First-principles data

A S substitutional on Te (S_Te) (site 1 of 3) in ordered Hg0.25Zn0.75Te (#31) (1-in-16 replacement) was studied in HSE, where its calculated widest gap near the Fermi level equals 1.536 eV and its calculated gap between filled and empty levels equals 1.536 eV.
Within LDA, the neutral N vacancy (Vac_N) (next to 6 Zr) in Zr2VCN2 (#156) (periodic cell with 24 atoms) is found to have a density of states within about 0.4 eV of the Fermi level of 0.479 states/eV per atom, a net spin moment of the cell of 0.000 μB and a largest spin moment on one atom of 0.000 μB.
Within GGA-PBEsol, a neutral Li interstitial (Li_i) in Sn3Br2I4 (#164) (36-atom supercell, elemental reference states) (remark: doubtful: it includes the strain energy of another functional's geometry) is found to have a defect formation energy of -0.5 eV.
Zn substituting for Al in Mg2Al2Se5 (P-3m1) (1 in 8) was studied in HSE06+D3(BJ) (remark: doubtful), where its net spin moment of the cell equals 0.000 μB and its largest spin moment on one atom equals 0.000 μB.
Within GGA-PBEsol, a Co substitutional on Cu (Co_Cu) in Rh2PtCuAl8 (#21) (1-in-4 replacement) is found to have a substitution energy of -0.5 eV.
Within HSE12s, Co2Al3Si (#227) is found to have a density of states within about 0.4 eV of the Fermi level of 0.261 states/eV per atom.
A neutral O interstitial in W3Mo (P4/mmm) (32-atom cell, from the pure elements) was studied in GGA-PBEsol, where its defect formation energy equals 0.4 eV.
Within GGA-PBEsol, a Ti substitutional on Cu (Ti_Cu) in stannite Cu2ZnGeSe4 (1-in-8 replacement) (remark: doubtful) is found to have a substitution energy of -0.2 eV.
Within r2SCAN+rVV10, a sheet of SiSb2Te4 (#166) (2L) is found to have a mean distance to the nearest neighbour of 2.954 Å, a height between the outermost atoms of 24.63 Å and a mean spacing of the layers of 13.88 Å.
Within optPBE-vdW, As substituting for P in SrMgPd5P2 (P4/mmm) (1 in 8) is found to have a density of states within about 0.4 eV of the Fermi level of 0.366 states/eV per atom.
Within GGA-PBEsol, the Ti4FeNi(100) surface (#65) (8.4 Å thick) is found to have a calculated band gap of 0.0 eV.
the Fe4Rh5Cu(101) surface (#123) (8.8 Å thick) was studied in r²SCAN, where its surface energy equals 2.5 J/m2.
Within AM05, Hf2Ta4SiGe3 (Amm2) (remark: doubtful: it includes the strain energy of another functional's geometry) is found to have an energy of formation of -0.6 eV/atom.
Within HSEsol, Si substituting for In in V4InAlC2 (P-6m2) (1 in 4) is found to have a density of states within about 0.4 eV of the Fermi level of 0.400 states/eV per atom.
A neutral Au-on-In antisite (site 2 of 2) in Au12AgIn3 (Amm2) (32-atom cell, from the pure elements) was studied in r2SCAN+SOC (remark: doubtful: it includes the strain energy of another functional's geometry), where its defect formation energy equals 0.6 eV.
Within r2SCAN+SOC, Y7Pt2Se2 (#44) is found to have a calculated band gap of 0.0 eV.
ZnGaSnSb3 (Imm2) was studied in HSE (remark: doubtful), where its calculated band gap equals 0.3 eV.
A neutral Zn-on-Sn antisite in Mg3ZnSn2O8 (Imm2) (28-atom cell) was studied in CAM-B3LYP, where its calculated widest gap near the Fermi level equals 2.302 eV, its calculated gap between filled and empty levels equals 0.000 eV, its net spin moment of the cell equals 2 μB and its largest spin moment on one atom equals 0.297 μB.
Within rev-vdW-DF2, the TaWMo(100) surface (#42) (4.8 Å thick) (remark: doubtful: it includes the strain energy of another functional's geometry) is found to have a surface energy of 3.8 J/m2.
Within r²SCAN, a Mg substitutional on Co (Mg_Co) in CoNiSi (#62) (1-in-8 replacement) is found to have a substitution energy of 0.4 eV.
A neutral Cu-on-Al antisite defect (Cu_Al) in CuGaAl (#129) (24-atom supercell, elemental reference states) was studied in r2SCAN+SOC (remark: doubtful), where its defect formation energy equals 0.9 eV.
A Bi substitutional on Se (Bi_Se) in a sheet of ScSbSeTe2 (1-in-4 replacement) was studied in PET-OMAD-S (machine-learned potential), where its substitution energy equals 2.4 eV.
Within r2SCAN+rVV10, VNi3 (#194) is found to have a calculated band gap of 0.0 eV.
A Rh substitutional on Ru (Rh_Ru) in RuSn2 (#140) (1-in-8 replacement) was studied in SOGGA, where its density of states within about 0.4 eV of the Fermi level equals 0.627 states/eV per atom.